{"formula": "Ag₃In₂BiO₆", "sg": "C2/m, no. 12", "xc": "GGA-PBEsol", "remark": "doubtful: the cell and its end members may not have kept one structure", "energy of mixing from AgInO2 and AgBiO2 in the R-3m structure [meV/atom]": -8.121}